Task: estimate the DD-RSH-CAM result for cobalt on the gallium site in ordered Ga0.875Al0.125As (#216) (ordered-alloy cell, site 4a, As coordination number 4, mean interatomic distance to these As atoms 2.46 Å) (remark: a further charge may be stable; this method missed its lab check).
Answer: maximum stable charge state 0.00 e and lowest thermodynamically stable charge state -1 e

Task: estimate the rev-vdW-DF2 result for the band of the bend of OH bonded to Si (mixed with the Si-O stretch of OH bonded to Si; motion of the slab's own bonds; the lower in wavenumber of 2 such; one mode per cell) at the reacting site after the step O-Ru(C5H5)* + H2O → O-Ru(OH)* + CpH (earlier: RuCp2 binds at O-H and loses Cp as CpH) on α-cristobalite SiO2(101) surface with 4.9 single silanol groups per nm² (lateral cell size 1.6 nm²) (remark: such values missed their lab check in r2SCAN+rVV10; the product may have lower forms).
Answer: harmonic frequency 867 cm-1